DFT results

At the DFT (PBEsol) level, BeZn3SeTeS2 in Pmm2 shows an average volume per atom of 20 Å³ per atom.
According to HSE06 hybrid DFT, BAlAs₂ in Pmm2 (-1.5% biaxial strain in the (001) plane) has an average volume per atom of 18 Å³ per atom.
At the r2SCAN meta-GGA level, hexagonal Pd₂Ge (-2% biaxial strain in the (0001) plane) shows an average volume per atom of 15 Å³ per atom.
According to PET-MAD-S 1.6 (machine-learned potential), IrZn₆ in Fm3̄m has an average volume per atom of 15 Å³ per atom.